Calculated properties

[DFT (r2SCAN)] trigonal NaTlSiF₆ (No. 149): mean Bader basin volume (Na) = 8.4 Å³, mean Bader basin volume (Tl) = 32.5 Å³, mean Bader basin volume (Si) = 2.3 Å³, mean Bader basin volume (F) = 15.9 Å³
[DFT (r2SCAN)] orthorhombic terbium zirconium sulfide (Tb₂ZrS₅) (No. 62): mean Bader basin volume (Tb) = 15.7 Å³, mean Bader basin volume (Zr) = 12.3 Å³, mean Bader basin volume (S) = 24.0 Å³